Q: What does r²SCAN give for Y3RhIn5 (space group P-62m)?
A: The ħω_p is 3.1 eV, the rms Fermi velocity is 0.54 ×10⁶ m/s, the D(EF) including both spins is 0.30 per eV per atom, the electron-phonon coupling parameter λep is 0.20, the transport electron-phonon coupling constant is 0.22 and the median phonon energy weighted by α_tr²F(ω)/ω is 13 meV.

Q: What does GGA-PBEsol give for VFe2Ni (space group P4/mmm)?
A: The majority-spin plasma energy is 2.3 eV, the majority-spin electron–phonon coupling constant λ is 0.14, the transport EPC parameter in the majority spin channel is 0.19, the minority-spin plasma energy is 4.0 eV, the N(EF) for minority spin is 0.51 per eV per atom and the spin-resolved e-ph coupling parameter λ (minority spin) is 0.50.

Q: What does r²SCAN give for Sc4S3 (space group Cmmm)?
A: The Drude plasma frequency in the a direction is 2.6 eV, the plasma energy ħω_p in the b direction is 2.8 eV and the plasma frequency ωp along c is 3.3 eV.

Task: estimate the r²SCAN result for CaNiCu2 (space group R-3m).
Answer: ħω_p 4.0 eV, rms Fermi velocity 0.48 ×10⁶ m/s, electron–phonon coupling-weighted log-average phonon energy ħω_log 14 meV, coupling-weighted RMS phonon energy 17 meV, electron-phonon coupling constant λ times mean square phonon energy 58 meV² and λ-weighted median phonon energy 14 meV

Q: What does PBEsol+SOC give for BaZnSn (space group P63/mmc)?
A: The ħω_p is 1.8 eV, the rms Fermi velocity is 0.41 ×10⁶ m/s, the electron–phonon coupling-weighted log-average phonon energy ħω_log is 8.8 meV, the coupling-weighted RMS phonon energy is 11 meV, the electron-phonon coupling constant λ times mean square phonon energy is 20 meV² and the λ-weighted median phonon energy is 9.1 meV.

Q: What does GGA-PBEsol give for NiPt (space group Pmma)?
A: The majority-spin plasma energy is 4.6 eV, the density of states at the Fermi energy in the majority spin channel is 0.30 per eV per atom, the majority-spin electron–phonon coupling constant λ is 0.16, the transport EPC parameter in the majority spin channel is 0.16, the minority-spin plasma energy is 4.2 eV and the N(EF) for minority spin is 1.28 per eV per atom.

Q: What does PBEsol+SOC give for La5BiTe4 (space group I4/mmm)?
A: The ħω_p is 4.1 eV, the rms Fermi velocity is 0.60 ×10⁶ m/s, the electron–phonon coupling-weighted log-average phonon energy ħω_log is 9.7 meV, the coupling-weighted RMS phonon energy is 11 meV, the electron-phonon coupling constant λ times mean square phonon energy is 40 meV² and the λ-weighted median phonon energy is 10 meV.

Q: What does r²SCAN give for HfCo2Si2 (space group I4/mmm)?
A: The ħω_p is 4.5 eV, the rms Fermi velocity is 0.51 ×10⁶ m/s, the electron–phonon coupling-weighted log-average phonon energy ħω_log is 22 meV, the coupling-weighted RMS phonon energy is 30 meV, the electron-phonon coupling constant λ times mean square phonon energy is 200 meV² and the λ-weighted median phonon energy is 19 meV.

Q: What does r²SCAN give for TiNbP (space group Pnma)?
A: The ħω_p is 2.8 eV, the rms Fermi velocity is 0.38 ×10⁶ m/s, the D(EF) including both spins is 0.31 per eV per atom, the electron-phonon coupling parameter λep is 0.24, the transport electron-phonon coupling constant is 0.24 and the median phonon energy weighted by α_tr²F(ω)/ω is 24 meV.

Task: estimate the GGA-PBEsol result for Fe3Pt5 (space group Cmmm).
Answer: plasma energy of the carriers of each spin 2.1 eV, density of states at the Fermi level per spin 0.34 per eV per atom, electron-phonon coupling strength for carriers of either spin 0.27 and transport e-ph coupling strength for each spin direction 0.28

Task: estimate the r²SCAN result for Nd2Zn5Sn (space group Cmcm).
Answer: ħω_p 3.0 eV, rms Fermi velocity 0.42 ×10⁶ m/s, D(EF) including both spins 0.40 per eV per atom, electron-phonon coupling parameter λep 0.42, transport electron-phonon coupling constant 0.43 and median phonon energy weighted by α_tr²F(ω)/ω 11 meV

Q: What does r²SCAN give for SmCuIn (space group P-62m)?
A: The ħω_p is 3.5 eV, the rms Fermi velocity is 0.47 ×10⁶ m/s, the D(EF) including both spins is 0.46 per eV per atom, the electron-phonon coupling parameter λep is 0.32, the transport electron-phonon coupling constant is 0.39 and the median phonon energy weighted by α_tr²F(ω)/ω is 10 meV.

Q: What does r²SCAN give for TaNbC2 (space group P4/mmm)?
A: The ħω_p is 7.9 eV, the rms Fermi velocity is 0.91 ×10⁶ m/s, the D(EF) including both spins is 0.33 per eV per atom, the electron-phonon coupling parameter λep is 0.98, the transport electron-phonon coupling constant is 1.32 and the median phonon energy weighted by α_tr²F(ω)/ω is 17 meV.

Q: What does r²SCAN give for Mg2Rh4GaSn (space group P4/mmm)?
A: The Drude plasma frequency in the a direction is 4.5 eV and the plasma frequency ωp along c is 4.5 eV.

Task: estimate the r²SCAN result for Ti4GaN2 (space group Cmcm).
Answer: Drude plasma frequency in the a direction 4.3 eV, plasma energy ħω_p in the b direction 2.0 eV and plasma frequency ωp along c 2.4 eV

Task: estimate the r²SCAN result for ThNi2H2 (space group P6/mmm).
Answer: ħω_p 5.3 eV, rms Fermi velocity 0.53 ×10⁶ m/s, electron–phonon coupling-weighted log-average phonon energy ħω_log 18 meV, coupling-weighted RMS phonon energy 51 meV, electron-phonon coupling constant λ times mean square phonon energy 1300 meV² and λ-weighted median phonon energy 12 meV